Relaxed structures from a DFT study of interstitial H at the Σ5 (210)[001] symmetric tilt grain boundary in fcc Cu; one H atom per 0.14 nm² of boundary, pulled along its normal at 0 K with the lateral lattice held, 30-site bicrystal 3.6 Å across at its narrowest with boundaries 12 Å apart

They can include metastable forms, forms that only their symmetry keeps from distorting, and reference structures, such as a clean host or a free molecule. Many lattices were held, and may come from another functional. Learned potentials proposed many of the starting structures, and made any amorphous part.

A periodic cell (30 Cu and 2 H atoms), relaxed in r2SCAN with the lattice held, which leaves a compressive stress of 1.4 GPa along z:
32
Lattice="3.5828 0 0 -1.7914 4.0057 0 0 0 24.735" pbc="T T T"
Cu 0.889 0.019 0.008
H 0.887 3.817 0.005
Cu 0.891 2.423 1.168
Cu 2.681 0.845 1.754
Cu -0.901 3.261 2.627
Cu 0.891 1.613 3.431
Cu 2.682 0.021 4.204
Cu -0.9 2.418 4.999
Cu 0.893 0.81 5.802
Cu 0.892 3.203 6.58
Cu 2.685 1.595 7.384
Cu -0.897 3.992 8.179
Cu 0.894 2.399 8.952
Cu 2.686 0.751 9.756
Cu -0.896 3.166 10.628
Cu 0.894 1.588 11.214
H 0.901 0.193 12.374
Cu 0.898 3.991 12.375
Cu 0.897 1.587 13.535
Cu -0.893 3.165 14.121
Cu 2.689 0.748 14.994
Cu 0.897 2.397 15.798
Cu -0.894 3.989 16.571
Cu 2.687 1.592 17.366
Cu 0.895 3.2 18.17
Cu 0.895 0.807 18.947
Cu -0.897 2.415 19.751
Cu 2.685 0.018 20.546
Cu 0.893 1.61 21.319
Cu -0.899 3.258 22.123
Cu 2.683 0.842 22.995
Cu 0.893 2.42 23.582

A periodic cell (30 Cu and 2 H atoms), relaxed in r2SCAN with the lattice held, which leaves a tensile stress of 4.1 GPa along z:
32
Lattice="3.5828 0 0 -1.7914 4.0057 0 0 0 25.4771" pbc="T T T"
H 0.886 3.684 0.004
Cu -0.903 3.973 0.009
Cu 0.89 2.354 1.196
Cu 2.68 0.772 1.847
Cu -0.902 3.199 2.718
Cu 0.889 1.571 3.53
Cu 0.89 3.988 4.344
Cu -0.9 2.393 5.151
Cu 0.892 0.799 5.97
Cu 0.892 3.201 6.78
Cu 2.684 1.607 7.599
Cu 0.894 0.012 8.406
Cu 0.895 2.429 9.221
Cu 2.687 0.802 10.032
Cu -0.895 3.229 10.905
Cu 0.896 1.647 11.554
Cu 2.691 0.03 12.745
H 0.901 0.317 12.747
Cu 0.898 1.65 13.936
Cu -0.891 3.232 14.586
Cu 2.691 0.805 15.458
Cu 0.899 2.433 16.269
Cu 0.899 0.016 17.083
Cu 2.689 1.611 17.891
Cu 0.897 3.204 18.71
Cu 0.897 0.803 19.52
Cu -0.896 2.396 20.339
Cu 0.894 3.99 21.147
Cu 0.893 1.572 21.962
Cu -0.898 3.2 22.772
Cu 2.683 0.772 23.646
Cu 0.892 2.353 24.294

A periodic cell (30 Cu and 2 H atoms), relaxed in r2SCAN with the lattice held, which leaves a tensile stress of 8.5 GPa along z:
32
Lattice="3.5828 0 0 -1.7914 4.0057 0 0 0 26.2191" pbc="T T T"
H 0.893 3.577 0.005
Cu -0.899 3.945 0.007
Cu 0.894 2.315 1.231
Cu 2.686 0.73 1.945
Cu -0.897 3.163 2.816
Cu 0.894 1.552 3.634
Cu 0.894 3.972 4.485
Cu -0.897 2.385 5.306
Cu 0.895 0.803 6.14
Cu 0.895 3.212 6.978
Cu 2.687 1.629 7.812
Cu 0.896 0.043 8.633
Cu 0.896 2.463 9.485
Cu 2.687 0.853 10.303
Cu -0.896 3.286 11.172
Cu 0.895 1.702 11.888
Cu 2.689 0.071 13.114
H 0.897 0.442 13.116
Cu 0.896 1.704 14.34
Cu -0.895 3.289 15.054
Cu 2.687 0.856 15.926
Cu 0.896 2.467 16.743
Cu 0.896 0.047 17.595
Cu 2.687 1.633 18.416
Cu 0.896 3.216 19.25
Cu 0.895 0.807 20.088
Cu -0.896 2.389 20.922
Cu 0.895 3.975 21.743
Cu 0.895 1.555 22.595
Cu -0.896 3.165 23.412
Cu 2.686 0.731 24.282
Cu 0.895 2.316 24.998

A periodic cell (30 Cu and 2 H atoms), relaxed in r2SCAN with the lattice held, which leaves a tensile stress of 12.0 GPa along z:
32
Lattice="3.5828 0 0 -1.7914 4.0057 0 0 0 26.9612" pbc="T T T"
H 0.896 3.481 0.006
Cu 0.897 2.29 1.271
Cu 2.688 0.704 2.057
Cu -0.894 3.137 2.921
Cu 0.897 1.541 3.745
Cu 0.896 3.961 4.628
Cu -0.895 2.38 5.464
Cu 0.897 0.803 6.311
Cu 0.898 3.218 7.175
Cu 2.69 1.641 8.023
Cu 0.899 0.059 8.858
Cu 0.898 2.479 9.742
Cu 2.689 0.883 10.566
Cu -0.893 3.317 11.431
Cu 0.898 1.732 12.215
Cu 2.693 0.095 13.497
H 0.898 0.54 13.479
Cu 0.897 1.726 14.753
Cu -0.895 3.311 15.538
Cu 2.688 0.878 16.4
Cu 0.897 2.475 17.226
Cu 0.898 0.056 18.109
Cu 2.689 1.64 18.944
Cu 0.897 3.217 19.791
Cu 0.896 0.804 20.654
Cu -0.895 2.383 21.503
Cu 0.896 3.966 22.337
Cu 0.897 1.547 23.22
Cu -0.894 3.144 24.046
Cu 2.689 0.711 24.909
Cu 0.897 2.297 25.693
Cu -0.898 3.928 26.946

A periodic cell (30 Cu and 2 H atoms), relaxed in r2SCAN with the lattice held, which leaves a tensile stress of 14.8 GPa along z:
32
Lattice="3.5828 0 0 -1.7914 4.0057 0 0 0 27.7032" pbc="T T T"
Cu 0.9 2.282 1.319
Cu 2.691 0.698 2.171
Cu -0.892 3.128 3.024
Cu 0.898 1.542 3.86
Cu 0.896 3.961 4.769
Cu -0.896 2.38 5.621
Cu 0.896 0.805 6.481
Cu 0.896 3.222 7.367
Cu 2.688 1.647 8.227
Cu 0.897 0.066 9.079
Cu 0.896 2.485 9.99
Cu 2.687 0.898 10.822
Cu -0.895 3.327 11.678
Cu 0.897 1.741 12.531
H 0.897 0.631 13.848
Cu 2.694 0.12 13.896
Cu 0.902 1.733 15.177
Cu -0.89 3.316 16.022
Cu 2.694 0.885 16.878
Cu 0.904 2.471 17.716
Cu 0.904 0.052 18.623
Cu 2.696 1.634 19.475
Cu 0.905 3.21 20.336
Cu 0.905 0.794 21.221
Cu -0.887 2.37 22.081
Cu 0.904 3.952 22.931
Cu 0.905 1.534 23.839
Cu -0.886 3.123 24.676
Cu 2.697 0.694 25.533
Cu 0.905 2.279 26.378
H 0.903 3.389 27.7
Cu -0.893 3.897 27.669

A periodic cell (30 Cu and 2 H atoms), relaxed in PBEsol with the lattice held, which leaves a compressive stress of 1.3 GPa along z:
32
Lattice="3.5692 0 0 -1.7846 3.9905 0 0 0 24.6412" pbc="T T T"
H 0.883 3.822 -0.001
Cu -0.9 3.987 -0.002
Cu 0.884 2.403 1.152
Cu 2.667 0.831 1.725
Cu -0.901 3.24 2.604
Cu 0.884 1.598 3.407
Cu 2.669 0.014 4.175
Cu -0.899 2.402 4.97
Cu 0.887 0.8 5.772
Cu 0.887 3.186 6.546
Cu 2.673 1.584 7.348
Cu -0.895 3.972 8.143
Cu 0.89 2.388 8.91
Cu 2.675 0.747 9.714
Cu -0.893 3.156 10.592
Cu 0.89 1.585 11.166
H 0.898 0.162 12.317
Cu 0.895 3.988 12.319
Cu 0.896 1.58 13.474
Cu -0.888 3.152 14.045
Cu 2.68 0.744 14.925
Cu 0.895 2.385 15.728
Cu -0.889 3.97 16.495
Cu 2.679 1.582 17.29
Cu 0.893 3.185 18.092
Cu 0.893 0.799 18.866
Cu -0.892 2.401 19.668
Cu 2.676 0.013 20.463
Cu 0.891 1.598 21.23
Cu -0.894 3.239 22.034
Cu 2.674 0.83 22.913
Cu 0.891 2.402 23.486

A periodic cell (30 Cu and 2 H atoms), relaxed in PBEsol with the lattice held, which leaves a tensile stress of 4.4 GPa along z:
32
Lattice="3.5692 0 0 -1.7846 3.9905 0 0 0 25.3805" pbc="T T T"
H 0.878 3.714 0.001
Cu 0.882 2.34 1.18
Cu 2.666 0.762 1.814
Cu -0.903 3.181 2.696
Cu 0.882 1.56 3.506
Cu 0.882 3.971 4.315
Cu -0.901 2.382 5.123
Cu 0.884 0.795 5.941
Cu 0.884 3.189 6.747
Cu 2.669 1.602 7.565
Cu 0.885 0.013 8.373
Cu 0.886 2.424 9.181
Cu 2.671 0.803 9.992
Cu -0.898 3.222 10.872
Cu 0.886 1.645 11.506
Cu 2.672 0.048 12.687
H 0.889 0.275 12.691
Cu 0.884 1.648 13.871
Cu -0.899 3.226 14.505
Cu 2.67 0.807 15.386
Cu 0.885 2.428 16.196
Cu 0.884 0.017 17.005
Cu 2.668 1.606 17.813
Cu 0.883 3.193 18.631
Cu 0.883 0.799 19.437
Cu -0.902 2.386 20.255
Cu 0.881 3.976 21.063
Cu 0.881 1.565 21.871
Cu -0.904 3.186 22.682
Cu 2.665 0.766 23.563
Cu 0.881 2.343 24.197
Cu -0.906 3.939 25.377

A periodic cell (30 Cu and 2 H atoms), relaxed in PBEsol with the lattice held, which leaves a tensile stress of 9.1 GPa along z:
32
Lattice="3.5692 0 0 -1.7846 3.9905 0 0 0 26.1197" pbc="T T T"
H 0.879 3.615 0.006
Cu -0.906 3.911 -0.001
Cu 0.881 2.3 1.216
Cu 2.666 0.718 1.913
Cu -0.903 3.141 2.796
Cu 0.881 1.535 3.612
Cu 0.881 3.948 4.458
Cu -0.903 2.367 5.28
Cu 0.882 0.79 6.114
Cu 0.882 3.191 6.949
Cu 2.667 1.613 7.782
Cu 0.883 0.033 8.605
Cu 0.883 2.446 9.45
Cu 2.667 0.841 10.267
Cu -0.902 3.264 11.149
Cu 0.882 1.682 11.847
Cu 2.668 0.074 13.059
H 0.882 0.37 13.062
Cu 0.881 1.683 14.276
Cu -0.903 3.266 14.974
Cu 2.666 0.843 15.856
Cu 0.882 2.448 16.672
Cu 0.881 0.035 17.518
Cu 2.665 1.617 18.34
Cu 0.88 3.195 19.174
Cu 0.881 0.795 20.008
Cu -0.904 2.372 20.842
Cu 0.88 3.953 21.664
Cu 0.88 1.541 22.51
Cu -0.904 3.146 23.327
Cu 2.664 0.723 24.208
Cu 0.88 2.305 24.907

A periodic cell (30 Cu and 2 H atoms), relaxed in PBEsol with the lattice held, which leaves a tensile stress of 12.8 GPa along z:
32
Lattice="3.5692 0 0 -1.7846 3.9905 0 0 0 26.8589" pbc="T T T"
H 0.879 3.53 -0.001
Cu 0.88 2.278 1.247
Cu 2.665 0.692 2.01
Cu -0.904 3.115 2.891
Cu 0.88 1.521 3.714
Cu 0.88 3.934 4.592
Cu -0.904 2.356 5.43
Cu 0.88 0.784 6.28
Cu 0.881 3.188 7.138
Cu 2.666 1.616 7.989
Cu 0.881 0.037 8.825
Cu 0.881 2.451 9.705
Cu 2.665 0.857 10.528
Cu -0.904 3.279 11.408
Cu 0.881 1.693 12.172
Cu 2.667 0.085 13.426
H 0.881 0.448 13.428
Cu 0.88 1.7 14.676
Cu -0.905 3.286 15.439
Cu 2.664 0.864 16.321
Cu 0.88 2.458 17.144
Cu 0.88 0.044 18.023
Cu 2.665 1.623 18.859
Cu 0.88 3.195 19.71
Cu 0.88 0.79 20.569
Cu -0.905 2.363 21.418
Cu 0.879 3.941 22.256
Cu 0.879 1.528 23.134
Cu -0.905 3.121 23.958
Cu 2.665 0.699 24.838
Cu 0.88 2.285 25.601
Cu -0.907 3.894 26.852

A periodic cell (30 Cu and 2 H atoms), relaxed in PBEsol with the lattice held, which leaves a tensile stress of 15.8 GPa along z:
32
Lattice="3.5692 0 0 -1.7846 3.9905 0 0 0 27.5982" pbc="T T T"
Cu 0.886 2.28 1.289
Cu 2.672 0.693 2.122
Cu -0.897 3.111 2.995
Cu 0.887 1.527 3.827
Cu 0.886 3.938 4.733
Cu -0.898 2.36 5.588
Cu 0.886 0.788 6.451
Cu 0.887 3.195 7.332
Cu 2.671 1.623 8.196
Cu 0.887 0.046 9.049
Cu 0.886 2.456 9.955
Cu 2.669 0.872 10.788
Cu -0.9 3.29 11.663
Cu 0.885 1.702 12.494
Cu 2.669 0.096 13.801
H 0.882 0.525 13.79
Cu 0.881 1.701 15.089
Cu -0.905 3.287 15.918
Cu 2.665 0.869 16.793
Cu 0.881 2.453 17.627
Cu 0.882 0.043 18.531
Cu 2.666 1.621 19.386
Cu 0.882 3.193 20.249
Cu 0.881 0.787 21.129
Cu -0.903 2.359 21.994
Cu 0.881 3.937 22.847
Cu 0.882 1.527 23.752
Cu -0.902 3.112 24.587
Cu 2.668 0.694 25.461
Cu 0.883 2.281 26.29
H 0.885 3.456 27.589
Cu -0.903 3.885 27.576

A periodic cell (30 Cu and 2 H atoms), relaxed in PBEsol with the lattice held, which leaves a tensile stress of 17.7 GPa along z:
32
Lattice="3.5692 0 0 -1.7846 3.9905 0 0 0 28.3374" pbc="T T T"
Cu 0.889 2.285 1.344
Cu 2.674 0.697 2.244
Cu -0.895 3.109 3.104
Cu 0.888 1.53 3.95
Cu 0.887 3.938 4.876
Cu -0.897 2.359 5.745
Cu 0.887 0.785 6.62
Cu 0.887 3.192 7.52
Cu 2.671 1.618 8.394
Cu 0.886 0.039 9.263
Cu 0.885 2.446 10.19
Cu 2.669 0.868 11.034
Cu -0.901 3.279 11.896
Cu 0.884 1.691 12.797
Cu 2.669 0.122 14.18
H 0.882 0.602 14.157
Cu 0.883 1.692 15.517
Cu -0.902 3.279 16.41
Cu 2.668 0.866 17.273
Cu 0.885 2.444 18.119
Cu 0.885 0.036 19.045
Cu 2.67 1.615 19.913
Cu 0.885 3.189 20.789
Cu 0.884 0.782 21.688
Cu -0.899 2.355 22.563
Cu 0.885 3.934 23.431
Cu 0.887 1.528 24.357
Cu -0.896 3.106 25.202
Cu 2.673 0.693 26.066
Cu 0.888 2.28 26.96
H 0.888 3.369 28.32
Cu -0.899 3.849 28.304

A periodic cell (30 Cu and 2 H atoms), relaxed in PBEsol with the lattice held, which leaves a tensile stress of 13.0 GPa along z:
32
Lattice="3.5692 0 0 -1.7846 3.9905 0 0 0 29.0767" pbc="T T T"
Cu 0.885 2.229 1.786
Cu 2.67 0.691 2.637
Cu -0.9 3.087 3.414
Cu 0.883 1.51 4.291
Cu 0.882 3.912 5.135
Cu -0.902 2.349 5.992
Cu 0.882 0.769 6.819
Cu 0.883 3.185 7.689
Cu 2.667 1.606 8.515
Cu 0.883 0.042 9.373
Cu 0.882 2.445 10.216
Cu 2.665 0.867 11.093
Cu -0.905 3.264 11.872
Cu 0.88 1.725 12.721
H 0.879 1.932 14.522
Cu -0.905 2.086 14.519
Cu 0.88 1.74 16.325
Cu -0.905 3.277 17.175
Cu 2.665 0.881 17.953
Cu 0.882 2.459 18.83
Cu 0.883 0.056 19.673
Cu 2.667 1.62 20.531
Cu 0.882 3.199 21.357
Cu 0.882 0.784 22.227
Cu -0.903 2.364 23.053
Cu 0.882 3.927 23.911
Cu 0.883 1.525 24.754
Cu -0.9 3.103 25.632
Cu 2.67 0.706 26.411
Cu 0.885 2.244 27.258
Cu 2.669 1.884 29.057
H 0.885 2.036 29.06

A periodic cell (30 Cu and 2 H atoms), relaxed in PBEsol with the lattice held, which leaves a tensile stress of 14.5 GPa along z:
32
Lattice="3.5692 0 0 -1.7846 3.9905 0 0 0 29.8159" pbc="T T T"
Cu 0.882 2.239 1.854
Cu 2.666 0.701 2.772
Cu -0.904 3.091 3.542
Cu 0.879 1.515 4.424
Cu 0.879 3.914 5.291
Cu -0.906 2.349 6.159
Cu 0.879 0.768 6.997
Cu 0.879 3.179 7.884
Cu 2.663 1.599 8.72
Cu 0.879 0.033 9.59
Cu 0.878 2.433 10.455
Cu 2.662 0.857 11.338
Cu -0.908 3.246 12.112
Cu 0.876 1.71 13.021
H 0.877 1.848 14.895
Cu 2.662 1.973 14.885
Cu 0.877 1.726 16.762
Cu -0.907 3.262 17.678
Cu 2.663 0.874 18.448
Cu 0.88 2.449 19.331
Cu 0.88 0.049 20.197
Cu 2.665 1.615 21.066
Cu 0.88 3.196 21.902
Cu 0.88 0.784 22.79
Cu -0.904 2.365 23.627
Cu 0.88 3.931 24.496
Cu 0.881 1.531 25.362
Cu -0.903 3.106 26.245
Cu 2.668 0.718 27.017
Cu 0.883 2.253 27.929
Cu 2.667 1.995 29.793
H 0.883 2.118 29.801

A periodic cell (30 Cu and 2 H atoms), relaxed in PBEsol with the lattice held, which leaves a tensile stress of 15.6 GPa along z:
32
Lattice="3.5692 0 0 -1.7846 3.9905 0 0 0 30.5551" pbc="T T T"
Cu 0.88 2.265 1.929
Cu 2.664 0.728 2.904
Cu -0.907 3.11 3.667
Cu 0.878 1.535 4.562
Cu 0.878 3.932 5.444
Cu -0.907 2.362 6.322
Cu 0.878 0.779 7.171
Cu 0.878 3.187 8.072
Cu 2.663 1.604 8.921
Cu 0.878 0.033 9.799
Cu 0.878 2.431 10.681
Cu 2.661 0.856 11.576
Cu -0.909 3.237 12.337
Cu 0.876 1.699 13.317
H 0.876 1.778 15.26
Cu 2.66 1.872 15.261
Cu 0.875 1.697 17.206
Cu -0.909 3.235 18.187
Cu 2.661 0.853 18.948
Cu 0.877 2.428 19.842
Cu 0.878 0.03 20.726
Cu 2.662 1.6 21.604
Cu 0.877 3.182 22.452
Cu 0.877 0.774 23.354
Cu -0.907 2.356 24.202
Cu 0.877 3.927 25.08
Cu 0.877 1.529 25.964
Cu -0.907 3.103 26.858
Cu 2.663 0.721 27.619
Cu 0.879 2.259 28.6
Cu -0.905 2.089 30.548
H 0.88 2.182 30.54

A periodic cell (30 Cu and 2 H atoms), relaxed in PBEsol with the lattice held, which leaves a tensile stress of 16.4 GPa along z:
32
Lattice="3.5692 0 0 -1.7846 3.9905 0 0 0 31.2944" pbc="T T T"
Cu 0.877 2.272 2.02
Cu 2.661 0.732 3.055
Cu -0.909 3.109 3.806
Cu 0.875 1.536 4.712
Cu 0.876 3.933 5.605
Cu -0.908 2.359 6.49
Cu 0.876 0.776 7.35
Cu 0.877 3.182 8.258
Cu 2.662 1.598 9.119
Cu 0.877 0.024 10.005
Cu 0.879 2.422 10.896
Cu 2.663 0.848 11.803
Cu -0.908 3.224 12.555
Cu 0.876 1.684 13.587
H 0.877 1.749 15.629
Cu 2.661 1.812 15.617
Cu 0.877 1.692 17.669
Cu -0.907 3.232 18.708
Cu 2.663 0.855 19.459
Cu 0.879 2.429 20.365
Cu 0.878 0.031 21.258
Cu 2.663 1.606 22.142
Cu 0.877 3.189 23.002
Cu 0.877 0.782 23.911
Cu -0.908 2.365 24.771
Cu 0.877 3.939 25.656
Cu 0.876 1.542 26.549
Cu -0.909 3.115 27.455
Cu 2.661 0.739 28.207
Cu 0.877 2.278 29.24
Cu -0.908 2.152 31.269
H 0.877 2.216 31.269

A periodic cell (30 Cu and 2 H atoms), relaxed in RPBE with the lattice held, which leaves a compressive stress of 1.0 GPa along z:
32
Lattice="3.6801 0 0 -1.84 4.1144 0 0 0 25.4065" pbc="T T T"
Cu 0.912 0.008 0.004
H 0.909 3.881 0.003
Cu 0.911 2.488 1.197
Cu 2.75 0.863 1.796
Cu -0.929 3.342 2.697
Cu 0.911 1.649 3.517
Cu 2.751 0.012 4.315
Cu -0.928 2.474 5.132
Cu 0.913 0.822 5.953
Cu 0.913 3.279 6.757
Cu 2.754 1.627 7.579
Cu -0.924 4.089 8.395
Cu 0.916 2.452 9.193
Cu 2.756 0.759 10.013
Cu -0.923 3.237 10.914
Cu 0.915 1.613 11.513
H 0.924 0.223 12.712
Cu 0.921 4.096 12.705
Cu 0.921 1.62 13.9
Cu -0.918 3.244 14.499
Cu 2.761 0.766 15.401
Cu 0.921 2.458 16.22
Cu -0.919 4.094 17.018
Cu 2.76 1.631 17.835
Cu 0.919 3.282 18.656
Cu 0.919 0.825 19.46
Cu -0.922 2.475 20.282
Cu 2.757 0.012 21.099
Cu 0.917 1.649 21.896
Cu -0.923 3.341 22.716
Cu 2.755 0.863 23.618
Cu 0.917 2.487 24.217

A periodic cell (30 Cu and 2 H atoms), relaxed in RPBE with the lattice held, which leaves a tensile stress of 3.2 GPa along z:
32
Lattice="3.6801 0 0 -1.84 4.1144 0 0 0 26.1687" pbc="T T T"
H 0.909 3.755 0.002
Cu -0.929 4.069 0.003
Cu 0.912 2.424 1.227
Cu 2.751 0.796 1.896
Cu -0.928 3.285 2.793
Cu 0.912 1.613 3.621
Cu 0.912 4.094 4.461
Cu -0.927 2.456 5.29
Cu 0.914 0.819 6.127
Cu 0.914 3.284 6.964
Cu 2.754 1.647 7.801
Cu 0.915 0.008 8.631
Cu 0.916 2.489 9.471
Cu 2.755 0.817 10.298
Cu -0.924 3.306 11.195
Cu 0.915 1.678 11.865
Cu 2.758 0.029 13.089
H 0.921 0.347 13.088
Cu 0.917 1.677 14.311
Cu -0.922 3.304 14.981
Cu 2.757 0.815 15.878
Cu 0.917 2.486 16.705
Cu 0.917 0.005 17.546
Cu 2.756 1.644 18.374
Cu 0.916 3.281 19.212
Cu 0.916 0.815 20.049
Cu -0.925 2.452 20.886
Cu 0.914 4.091 21.715
Cu 0.914 1.61 22.555
Cu -0.926 3.282 23.383
Cu 2.753 0.793 24.28
Cu 0.914 2.421 24.949

A periodic cell (30 Cu and 2 H atoms), relaxed in RPBE with the lattice held, which leaves a tensile stress of 6.6 GPa along z:
32
Lattice="3.6801 0 0 -1.84 4.1144 0 0 0 26.9309" pbc="T T T"
H 0.918 3.641 -0.002
Cu -0.923 4.027 0
Cu 0.919 2.375 1.258
Cu 2.759 0.747 1.999
Cu -0.921 3.241 2.889
Cu 0.918 1.587 3.725
Cu 0.918 4.069 4.603
Cu -0.921 2.438 5.446
Cu 0.919 0.809 6.299
Cu 0.919 3.281 7.165
Cu 2.759 1.652 8.018
Cu 0.92 0.021 8.861
Cu 0.919 2.503 9.739
Cu 2.759 0.849 10.575
Cu -0.921 3.343 11.465
Cu 0.919 1.715 12.206
Cu 2.761 0.064 13.46
H 0.921 0.451 13.469
Cu 0.919 1.72 14.724
Cu -0.921 3.349 15.464
Cu 2.758 0.854 16.356
Cu 0.919 2.508 17.19
Cu 0.919 0.025 18.069
Cu 2.759 1.656 18.913
Cu 0.919 3.283 19.765
Cu 0.919 0.81 20.63
Cu -0.921 2.438 21.483
Cu 0.918 4.068 22.328
Cu 0.918 1.585 23.205
Cu -0.921 3.239 24.041
Cu 2.758 0.744 24.932
Cu 0.918 2.373 25.672

A periodic cell (30 Cu and 2 H atoms), relaxed in RPBE with the lattice held, which leaves a tensile stress of 9.3 GPa along z:
32
Lattice="3.6801 0 0 -1.84 4.1144 0 0 0 27.6931" pbc="T T T"
H 0.921 3.553 0
Cu -0.923 3.999 0.003
Cu 0.919 2.353 1.302
Cu 2.759 0.723 2.114
Cu -0.921 3.217 2.997
Cu 0.918 1.575 3.842
Cu 0.918 4.056 4.751
Cu -0.922 2.429 5.611
Cu 0.917 0.805 6.479
Cu 0.918 3.282 7.37
Cu 2.758 1.658 8.238
Cu 0.918 0.031 9.097
Cu 0.917 2.513 10.007
Cu 2.756 0.873 10.851
Cu -0.924 3.367 11.735
Cu 0.916 1.737 12.546
Cu 2.757 0.09 13.84
H 0.919 0.539 13.849
Cu 0.916 1.742 15.147
Cu -0.923 3.373 15.959
Cu 2.756 0.88 16.844
Cu 0.917 2.52 17.686
Cu 0.918 0.038 18.596
Cu 2.757 1.665 19.456
Cu 0.918 3.289 20.325
Cu 0.917 0.812 21.214
Cu -0.922 2.435 22.083
Cu 0.917 4.062 22.942
Cu 0.918 1.579 23.853
Cu -0.921 3.219 24.695
Cu 2.759 0.725 25.579
Cu 0.919 2.354 26.392

A periodic cell (30 Cu and 2 H atoms), relaxed in RPBE with the lattice held, which leaves a tensile stress of 11.3 GPa along z:
32
Lattice="3.6801 0 0 -1.84 4.1144 0 0 0 28.4553" pbc="T T T"
H 0.916 3.474 -0.002
Cu 0.916 2.351 1.353
Cu 2.756 0.722 2.238
Cu -0.924 3.211 3.108
Cu 0.915 1.579 3.964
Cu 0.914 4.059 4.899
Cu -0.926 2.433 5.775
Cu 0.915 0.81 6.657
Cu 0.915 3.289 7.568
Cu 2.755 1.667 8.45
Cu 0.915 0.04 9.326
Cu 0.914 2.52 10.261
Cu 2.753 0.89 11.118
Cu -0.927 3.38 11.988
Cu 0.913 1.753 12.869
Cu 2.757 0.14 14.205
H 0.914 0.631 14.225
Cu 0.913 1.751 15.58
Cu -0.928 3.38 16.467
Cu 2.752 0.891 17.336
Cu 0.913 2.522 18.192
Cu 0.914 0.042 19.127
Cu 2.754 1.668 20.003
Cu 0.914 3.291 20.885
Cu 0.914 0.812 21.796
Cu -0.927 2.435 22.679
Cu 0.914 4.061 23.554
Cu 0.914 1.581 24.489
Cu -0.924 3.212 25.346
Cu 2.756 0.722 26.217
Cu 0.916 2.35 27.099
Cu -0.928 3.964 28.44

A periodic cell (30 Cu and 2 H atoms), relaxed in RPBE with the lattice held, which leaves a tensile stress of 9.4 GPa along z:
32
Lattice="3.6801 0 0 -1.84 4.1144 0 0 0 29.9797" pbc="T T T"
Cu 0.923 2.324 1.852
Cu 2.763 0.748 2.755
Cu -0.918 3.212 3.531
Cu 0.92 1.585 4.436
Cu 0.92 4.056 5.311
Cu -0.92 2.444 6.192
Cu 0.92 0.813 7.038
Cu 0.92 3.299 7.94
Cu 2.76 1.669 8.786
Cu 0.92 0.056 9.666
Cu 0.919 2.528 10.542
Cu 2.758 0.901 11.447
Cu -0.923 3.365 12.221
Cu 0.917 1.789 13.126
H 0.916 1.939 14.985
Cu -0.922 2.066 14.987
Cu 0.918 1.785 16.843
Cu -0.922 3.362 17.745
Cu 2.759 0.898 18.521
Cu 0.921 2.525 19.427
Cu 0.922 0.054 20.301
Cu 2.761 1.666 21.182
Cu 0.921 3.297 22.028
Cu 0.921 0.811 22.929
Cu -0.919 2.442 23.775
Cu 0.921 4.055 24.656
Cu 0.922 1.584 25.531
Cu -0.917 3.211 26.436
Cu 2.764 0.747 27.212
Cu 0.924 2.322 28.115
Cu 2.763 2.044 29.974
H 0.921 2.17 29.972

A periodic cell (30 Cu and 2 H atoms), relaxed in RPBE with the lattice held, which leaves a tensile stress of 10.5 GPa along z:
32
Lattice="3.6801 0 0 -1.84 4.1144 0 0 0 30.7419" pbc="T T T"
Cu 0.917 2.337 1.912
Cu 2.757 0.762 2.88
Cu -0.923 3.219 3.651
Cu 0.915 1.594 4.563
Cu 0.916 4.064 5.461
Cu -0.925 2.448 6.353
Cu 0.916 0.816 7.211
Cu 0.916 3.3 8.13
Cu 2.756 1.669 8.989
Cu 0.917 0.054 9.88
Cu 0.916 2.523 10.78
Cu 2.755 0.9 11.693
Cu -0.926 3.357 12.458
Cu 0.914 1.783 13.436
H 0.916 1.881 15.363
Cu 2.756 1.981 15.372
Cu 0.915 1.775 17.291
Cu -0.926 3.35 18.259
Cu 2.755 0.894 19.03
Cu 0.916 2.519 19.943
Cu 0.917 0.049 20.84
Cu 2.756 1.665 21.731
Cu 0.916 3.298 22.591
Cu 0.916 0.815 23.509
Cu -0.925 2.446 24.367
Cu 0.915 4.063 25.259
Cu 0.916 1.594 26.156
Cu -0.924 3.218 27.069
Cu 2.758 0.761 27.839
Cu 0.918 2.335 28.807
Cu -0.921 2.128 30.729
H 0.921 2.232 30.728

A periodic cell (30 Cu and 2 H atoms), relaxed in RPBE with the lattice held, which leaves a tensile stress of 11.3 GPa along z:
32
Lattice="3.6801 0 0 -1.84 4.1144 0 0 0 31.5041" pbc="T T T"
Cu 0.917 2.351 1.993
Cu 2.756 0.774 3.031
Cu -0.925 3.225 3.788
Cu 0.915 1.603 4.713
Cu 0.915 4.072 5.626
Cu -0.925 2.451 6.526
Cu 0.916 0.819 7.398
Cu 0.916 3.3 8.328
Cu 2.756 1.668 9.199
Cu 0.917 0.046 10.1
Cu 0.917 2.514 11.014
Cu 2.756 0.892 11.938
Cu -0.925 3.344 12.694
Cu 0.915 1.768 13.737
H 0.915 1.836 15.717
Cu 2.755 1.908 15.733
Cu 0.915 1.769 17.756
Cu -0.925 3.347 18.789
Cu 2.756 0.896 19.548
Cu 0.916 2.52 20.474
Cu 0.916 0.051 21.386
Cu 2.756 1.672 22.286
Cu 0.915 3.304 23.158
Cu 0.915 0.823 24.087
Cu -0.925 2.456 24.958
Cu 0.914 4.077 25.86
Cu 0.914 1.608 26.772
Cu -0.925 3.231 27.697
Cu 2.756 0.78 28.455
Cu 0.916 2.355 29.49
Cu -0.924 2.208 31.48
H 0.916 2.282 31.48

A periodic cell (30 Cu and 2 H atoms), relaxed in RPBE with the lattice held, which leaves a tensile stress of 12.0 GPa along z:
32
Lattice="3.6801 0 0 -1.84 4.1144 0 0 0 28.8364" pbc="T T T"
H 0.923 3.422 0.004
Cu -0.92 3.914 0.029
Cu 0.919 2.349 1.398
Cu 2.758 0.723 2.312
Cu -0.922 3.209 3.171
Cu 0.917 1.581 4.037
Cu 0.916 4.059 4.98
Cu -0.924 2.434 5.863
Cu 0.916 0.81 6.75
Cu 0.915 3.289 7.67
Cu 2.755 1.667 8.556
Cu 0.915 0.039 9.439
Cu 0.914 2.518 10.383
Cu 2.752 0.891 11.247
Cu -0.928 3.377 12.107
Cu 0.912 1.75 13.023
Cu 2.752 0.185 14.407
H 0.907 0.678 14.417
Cu 0.912 1.747 15.813
Cu -0.927 3.376 16.732
Cu 2.753 0.891 17.59
Cu 0.914 2.52 18.454
Cu 0.916 0.041 19.399
Cu 2.756 1.668 20.281
Cu 0.916 3.291 21.167
Cu 0.916 0.813 22.088
Cu -0.924 2.436 22.974
Cu 0.916 4.063 23.857
Cu 0.917 1.585 24.802
Cu -0.922 3.212 25.665
Cu 2.758 0.728 26.523
Cu 0.919 2.356 27.443
